DFT results

We ran TPSS on Fe substituting for Al (4-fold site) in Hf2Zr2Al2C5 (space group Cm) (1 in 6) (remark: doubtful: it includes the strain energy of another functional's geometry) and found that its substitution energy is 1.7 eV.

We ran PET-OMAD-S (machine-learned potential) on Si-site Ge in K2P2Si (space group #72) (1/6 substitution) and found that its substitution energy is 0.6 eV.

When C substituting for N in SrLaRh2N2 (space group P-4m2) (1 in 8) is calculated with HSE (remark: doubtful), the substitution energy is 1.1 eV.

We ran r²SCAN-L on Ta-site Bi in MoNb2P5Ta2 (space group #187) (1/6 substitution) (remark: doubtful: it includes the strain energy of another functional's geometry) and found that its substitution energy is 5.4 eV.

We ran r²SCAN on In-site Zn in delafossite copper indium oxide (1/7 substitution) and found that its substitution energy is 1.1 eV.

We ran r²SCAN on Nb-site In in β-niobium hemicarbide (1/18 substitution) and found that its substitution energy is 3.1 eV.

When Cl substituting for C in Ti6CSb2 (space group P-62m) (1 in 6) is calculated with r²SCAN, the substitution energy is 0.9 eV.

When Se-site Te in Cl5Cs2NbSe (space group #107) (1/4 substitution) is calculated with r²SCAN, the substitution energy is 0.9 eV.